Calculated properties

Compound & Symmetry & System & Theory & Remark & Result \\
\hline
NH$_{2}$/NH-terminated β-Si$_{3}$N$_{4}$(0001) (6.0 NH$_{2}$ nm⁻², 6.0 NH nm⁻²) & - & band of the antisymmetric N-H stretch of weakly hydrogen-bonded NH2 bonded to Si (7 modes per cell) at the reacting site before the step N-H* + HfI4 → N-HfI3* + HI, 1.5 nm² cell & r²SCAN+rVV10 & such values missed their lab check in r2SCAN+rVV10; rough for a hydrogen-bonded group & anharmonic wavenumber estimated from a Morse potential 3441 1/cm \\
amorphous InGaZnO$_{4}$ slab bearing 6.9 OH per square nanometer of surface & - & band of the N-H stretch of hydrogen-bonded NH bonded to C and Si (one mode per cell) at the reacting site before the step O-SiH2(NHtBu)* + H2O → O-SiH2(OH)* + tBuNH2 (earlier: SiH2(NHtBu)2 binds at O-H and loses NHtBu as tBuNH2), 1.2 nm² cell & GGA-PBEsol & not checked against measurements; one small patch, and a learned potential made the glass & infrared band strength per cell for out-of-plane polarisation 37 km/mol \\
rutile TiO$_{2}$ codoped with 1 La_Ti and 1 Cl_O per 16 f.u. & - & lowest arrangement found, stress-free, space group Cm, the ideal rutile cell's axes a ≤ b & r²SCAN+rVV10 & not checked against measurements; the rutile cell can't hold a distortion that may lower it; functionals disagree on whether it's polar; its symmetry isn't settled; undoped rutile TiO2 comes out much too soft; includes local shifts around the defects & average polar displacement of Ti along a 0.094 Å; polar displacement parallel to b averaged over titanium sites 0.094 Å; average polar displacement of Ti along c 0.014 Å \\
iPrOH adsorbed on bare bixbyite In2O3(111) & - & coverage 0.56 per nm², intact & r²SCAN+rVV10 & - & E$_{ad}$ (negative values indicate attraction to the surface) -1.33 eV \\
indium zinc oxide (amorphous, 5 In per 1 Zn) & - & O atom (bonded to 3 In and 1 Zn; to 3 In without the defect; 3.32 Å from the defect) at interstitial H (charge -1; as H on metal; nearest metals In at 1.9 Å, In at 2.0 Å, Zn at 2.7 Å, In at 2.9 Å and In at 3.5 Å) & HSE06 on r²SCAN geometries & such values missed their lab check; a learned potential made the glass; usually not the lowest form at this charge; includes a lasting rearrangement of the glass & oxygen-17 quadrupolar coupling C_Q -3.34 MHz \\
GaN & - & nearest-neighbor Be$_\text{Ga}$–Zn$_\text{Ga}$ pair, net spin 1 μB at charge -1 and 0 μB at charge -2 & DD-r²SCAN + one-dimensional multiphonon theory with HSE06 coupling & the pair isn't bound at some charges; such values missed their lab check badly, and real capture can be far faster & direct multiphonon electron capture cross-section at room temperature, charge state -1 1.6e-23 cm² \\
indium gallium oxide (amorphous, 1 In per 5 Ga) & - & In atom (bonded to 5 O; 3.82 Å from the defect) at interstitial H (charge -1; as H on metal; nearest metals In at 1.8 Å, In at 2.0 Å, Ga at 2.8 Å, Ga at 2.8 Å and In at 3.2 Å) & r²SCAN & such values missed their lab check, which had only other elements; a learned potential made the glass; usually not the lowest form at this charge; includes a lasting rearrangement of the glass & ¹¹⁵In NQCC (C_Q) 79 MHz; EFG asymmetry parameter η 0.46 \\
indium zinc oxide (amorphous, 1 In per 3 Zn) & - & In atom (bonded to 6 O; to 5 O without the defect; 2.70 Å from the defect) at interstitial H (charge -1; as a hydroxyl; nearest metals In at 2.6 Å, Zn at 2.7 Å, In at 2.7 Å, Zn at 2.9 Å and Zn at 2.9 Å) & HSE06 on r²SCAN geometries & such values missed their lab check, which had only other elements; a learned potential made the glass; it may ionize in a larger cell; metals trap two of the electrons, and in HSE06 such forms are almost never as stable as charge +1; includes a lasting rearrangement of the glass; the sign means little, as η is near 1 & ¹¹⁵In NQCC (C_Q) -189 MHz \\
first intermediate in the aqueous cleavage of the Ge-Ge bond of Ge(OH)F2-GeH3 (a cluster model of germanium) by OH⁻ & - & 3 further explicit waters, etchant at 1 mol/L, associative path; at this point: adduct & B3LYP-D4/C-PCM & - & Ge–Ge(leaving group) distance 2.433 Å \\
N_O with added H near the a-Al$_{2}$O$_{3}$/a-InGaZn$_{4}$O$_{7}$ interface & - & 2.2 Å into the amorphous InGaZn4O7 from interface 1 & HSE06 & one site in one model; includes a wider rearrangement of the stack; the passivant doesn't stay bonded at the defect; an unsure charge correction; its depth differs with its charge; not checked against measurements & binding energy (positive if bound) relative to interstitial H 6.9 Å into the amorphous InGaZn$_{4}$O$_{7}$, Fermi level at the VBM of amorphous InGaZn$_{4}$O$_{7}$ -0.62 eV \\
hydroxylated (101) face of α-cristobalite SiO$_{2}$ with 4.9 OH nm⁻² present as single silanols & - & band of the antisymmetric Si-O stretch of O bonded to two Si (mixed with the rock of CH3 bonded to N; one mode per cell) at the reacting site after the step O-SiMe3* + SiH(NMe2)3 → O-SiH(NMe2)2* + SiMe3(NMe2) (earlier: SiMe3(NMe2) binds at O-H and loses NMe2 as HNMe2), 1.6 nm² cell & GGA-PBEsol & the product may have lower forms & mean bond length ⟨r⟩ of the stretching bonds 1.630 Å \\
thermal ALD of NiAl on Al/Ni-terminated NiAl(110) from Ni(dmap)2, then Al(CH3CH(CH2)CH3)3 & - & doses: 10 Pa for 2 s then 100 Pa for 10 s, with 5 s purges, dmap: 1-dimethylamino-2-propoxide & a mean-field microkinetic model on rev-vdW-DF2 (worse than guessing on published processes) & this model missed its lab check; growth from the precursor alone may be false; the model has no sink for the precursor's carbon, so any that stays limits growth; unlimited, CVD-like growth from an endless supply of gas, off the film's composition, with solid C favoured; not yet steady & net growth per cycle (GPC) of Al at 200 °C 0.00 atoms/nm²; net growth per cycle (GPC) of Ni at 200 °C 2.9 atoms/nm² \\
β-Ga$_{2}$O$_{3}$ & C2/m, No. 12 & nearest-neighbor Fe$_\text{Ga}$–Mg$_\text{Ga}$ pair, charge -1, spin 5/2, on the Ga site with 6 O at a mean 2.00 Å and the Ga site with 6 O at a mean 2.00 Å, about C1 symmetry, nucleus: O with 2 Ga at 1.83 to 1.93 Å and 1 Fe at 1.99 Å, 1.99 Å from the atom with the most spin & r²SCAN on HSE06 geometries & - & C$_{Q}$(¹⁷O) 4.15 MHz; ∫(ρ↑ − ρ↓) dV over the atom's Voronoi cell 0.133 electrons \\
wurtzite CdS (P63mc) with Ga on 1.39% of the Cd sites (2.8×10²⁰ cm⁻³) & - & periodic array of neutral dopants, at the undoped r2SCAN+rVV10 lattice, no spin-orbit coupling & r²SCAN & not checked against measurements & number of free electrons per dopant atom 1 \\
perovskite CaTiO$_{3}$:Pb (4 Pb_Ca per 8 f.u.) & - & one quasi-random cell, stress-free, space group P42mc & r²SCAN+rVV10 & not checked against measurements; functionals give different forms of the perovskite cell; one mode may be slightly unstable & Pb effective coordination number 7; maximum Pb displacement from the ideal position 0.48 Å; average Ti–ligand bond length 1.901 Å; shortest Ti–ligand distance 1.772 Å; Ti effective coordination number 4.8; maximum Ti displacement from the ideal position 0.36 Å \\
hydroxylated wurtzite ZnO(0001), with 5.6 bridging OH per nm² & - & surface Zn atom (bonded to 3 O, and to O of the adsorbate; 1.2 Å below the adsorbate-free surface's top heavy atom; one of 2 alike) beside intact adsorbed HCOOH, coverage 0.92 per nm² & HSE06 ΔSCF on r²SCAN+rVV10 geometries & the slab has an unscreened polarization field; the slab's own field lowers the top's lines by roughly 0.2 eV against the substrate's; at best metastable, as a reacted form is lower; a bond of the surface opens & ΔE$_{B}$(Zn 2p3/2) relative to the substrate line 0.27 eV \\
O vacancy near the interface of SiO$_{2}$ deposited on the polar faces of GaN & - & 1.2 Å into the amorphous SiO2 from interface 1, the Ga face, (0001), of GaN against SiO2, total charge +2, reaction: H in the O vacancy + H on a nearby anion → the vacancy + H2 & HSE06 + transition-state theory with a kT/h prefactor & one path at one site in one model; not checked against measurements & decadic logarithm of the forward rate constant in 1/s, corrected for zero-point energy, at 125 °C 6.2; decadic logarithm of the forward rate constant in 1/s, corrected for zero-point energy, at 400 °C 9.1; decadic logarithm of the ZPVE-corrected rate constant of the reverse reaction in s⁻¹ at 125 °C 3.1; decadic logarithm of the ZPVE-corrected rate constant of the reverse reaction in s⁻¹ at 400 °C 7.3 \\
alpha-Al$_{2}$O$_{3}$ & R$\bar{3}$c, No. 167 & nearest-neighbor Hf$_\text{Al}$–La$_\text{Al}$ pair, charge 0, spin 1/2, about C3 symmetry, nucleus: Al with 6 O at 1.84 to 2.01 Å, 3.57 Å from the atom with the most spin, mean of 3 alike & HSE06 & the isotropic part lacks core polarization & ²⁷Al Fermi contact coupling A$_{iso}$ 2.92 MHz; b(²⁷Al) = (A$_{∥}$ − A$_{iso}$)/2 0.48 MHz \\
gaseous CrI3 & - & name: chromium triiodide & binary-encounter-Bethe (BEB) theory on Hartree-Fock orbitals with an ωB97M-V threshold & not checked against measurements; its ionization threshold is unsure & total electron-impact ionization cross section at 10 eV 0.141 Å²; total electron-impact ionization cross section at 12 eV 1.42 Å² \\
Si3Ge (P-4m2) with Pb on 4.17% of the Si sites (1.5×10²¹ cm⁻³) & - & ordered alloy, periodic array of neutral dopants, site beside 2 Si and 2 Ge, at the undoped r2SCAN lattice, site symmetry mm2, no spin-orbit coupling & TASK on r²SCAN geometries & the same calculation in HSE06 missed its lab check; another form is close in energy, and other methods may prefer it & calculated change in E$_{g}$ with doping (host-like valence edge to host-like conduction edge) -0.093 eV \\
the reaction Al(C2H5)2F* → Al(C2H5)2* + F* on Al/Ru-terminated RuAl(110) & - & - & harmonic transition-state theory on rev-vdW-DF2 & this method missed its lab check on barriers & log10 k$_{f}$(200 °C) in s⁻¹ 7.7; log10 k$_{f}$(300 °C) in s⁻¹ 8.9; log10 k$_{f}$(400 °C) in s⁻¹ 9.5; 300 °C reverse rate constant per site at unit coverages, log10(k/s⁻¹) 13.0; log10 of the reactive uptake coefficient per gas-surface collision at T = 300 °C 0.0 \\
Si & - & nearest-neighbor Ge$_\text{Si}$–S$_\text{Si}$ pair, net spin 0 μB at charge +2 and 1 μB at charge +1 & r²SCAN & such energies were too low in their lab check & E$_{em}$^vert (e⁻ capture, initial q = +2) 0.51 eV; E$_{opt}$ (vertical), electron photoionization to the conduction band from charge +1 0.66 eV; vertical emission energy for recombination of a valence band hole with the defect in charge state +1 0.11 eV; optical ionization energy (vertical) for hole detrapping from charge +2 0.26 eV \\
a-In–Ga–Zn–O with cation ratio In:Ga:Zn = 1:3:6 & - & O atom (bonded to 2 In and 1 Ga; 2.40 Å from the defect) at interstitial H (charge +1; as a hydroxyl; nearest metals Ga at 2.4 Å, Ga at 2.5 Å, Zn at 2.8 Å, In at 3.4 Å and Zn at 3.5 Å) & HSE06 on r²SCAN geometries & such values missed their lab check; a learned potential made the glass & oxygen-17 quadrupolar coupling C_Q 2.30 MHz \\
one F atom on isolated single-layer h-BN with a tetravacancy of one N and its three neighbours, functionalized with 6 H atoms, one on each rim atom & - & - & RPBE-D3(0) on r²SCAN+rVV10 geometries & barely checked against measurements & binding energy E$_{b}$ at the lowest-energy site (with respect to the isolated atom, positive for binding) 2.11 eV; adsorption energy referenced to ½ F$_{2}$, at the deepest site -1.14 eV; relative stability vs an adatom on the pristine sheet at the deepest site (negative = more stable) -0.32 eV \\
pristine (111) facet of Rh & - & ordered monolayer of the amine C10H6F17N (R-NH2 → RNH2*, R = 1H,1H,2H,2H-perfluorodecyl), 2.68 molecules per nm², 1 per cell & BEEF-vdW on rev-vdW-DF2 geometries & this kind of calculation missed its lab check; such changes were mostly too negative & ΔWF upon coating -1.32 eV \\
pristine (111) facet of Au & - & ordered monolayer of the sulfonic acid C6H6O3S (R-SO3H → RSO3* + ½ H2, R = phenyl), 3.43 molecules per nm², 1 per cell & rev-vdW-DF2 & without the herringbone reconstruction & average number of bonds to the surface 3 per molecule; mean d(O_mol–Au_surf) 2.40 Å \\
α-quartz GeO2 & P3121 & interstitial Fe & r²SCAN & - & net atomic charge of Fe from Bader analysis, defect charge state +3 1.88 e; net atomic charge of Fe from Bader analysis, defect charge state +2 1.45 e; net atomic charge of Fe from Bader analysis, defect charge state +1 1.11 e \\
Mg substituting for Ta in amorphous TaB$_{2}$ & - & mean over sites & r²SCAN & not checked against measurements; a learned potential made the glass; sites were chosen for an easy hop of the host's atom & solute–vacancy binding energy for an adjacent Ta vacancy (positive = attraction) 0.09 eV; energy barrier for hopping into an adjacent Ta vacancy 0.79 eV; ΔQ relative to Ta self-diffusion (ΔE$_{m}$ − E$_{b}$, vacancy mechanism, E$_{b}$ > 0 for attraction) -1.46 eV \\
SiH3Cl adsorbed on Si-terminated MnP-type RhSi(011) (axes b < a < c) precovered with 4.4 PF3 per nm² & - & 1.58 nm² cell & RPBE//rev-vdW-DF2 & the same calculation in rev-vdW-DF2 missed its lab check on clean surfaces; an adsorbed state may be short-lived & adsorption energy, with more negative values meaning stronger binding 0.30 eV \\
HfO$_{2}$ & Pca2$_{1}$, No. 29 & nearest-neighbor C$_\text{O}$–Sc$_\text{Hf}$ pair, charge +2, at a 3-fold site of O, C1 symmetry, local vibrational mode: the 2nd highest of 2, an asymmetric O-C-O stretch & r²SCAN & its lab check passed, but had no case like this & harmonic isotope shift ν(¹³C) − ν(¹²C) for substitution of the defect C atom -20.3 1/cm \\
ordered Hf$_{0.5}$Zr$_{0.5}$O$_{2}$ & Pc, No. 7 & point defect La$_\text{Hf}$, net spin 2 μB at charge +1 and 1 μB at charge 0 & HISS & the same atoms are lower as another defect; such values missed their lab check & E$_{em}$^vert (e⁻ capture, initial q = +1) 3.96 eV \\
isolated Ir adatom on Al(111) under 3% biaxial tensile strain & - & - & RPBE & not checked against measurements; the adatom is metastable, as it's lower once it enters or rearranges the surface; it's partly embedded in the top layer & adatom migration barrier for hopping in the most favourable direction 0.561 eV; activation barrier for atomic exchange between the adatom and the surface layer 0.011 eV \\